Calculated properties

Compound & Space group & Functional & Directionally averaged Drude plasma energy [eV] \\
\hline
RbBa2Bi2O7 & I4/mmm & r2SCAN, from the Fermi surface & 2.37 \\
monoclinic Mg$_{2}$Ir$_{2}$Ge & C2/c, no. 15 & r2SCAN, from the Fermi surface & 1.65 \\
Lu2C & R-3m & r2SCAN, from the Fermi surface & 2.54 \\
orthorhombic Y$_{4}$CoGa$_{3}$ & Pmm2, no. 25 & r2SCAN, from the Fermi surface & 2.62 \\
orthorhombic perovskite SrNbO$_{3}$ & - & r2SCAN, from the Fermi surface & 4.71 \\
orthorhombic BaNi$_{2}$Cu$_{3}$ & Cmcm, no. 63 & r2SCAN, from the Fermi surface & 2.76 \\
rhombohedral MgTi$_{3}$Ni$_{4}$ & R$\bar{3}$m, no. 166 & r2SCAN, from the Fermi surface & 2.92 \\
monoclinic Pr$_{2}$W$_{2}$C$_{3}$ & C2/m, no. 12 & r2SCAN, from the Fermi surface & 2.96 \\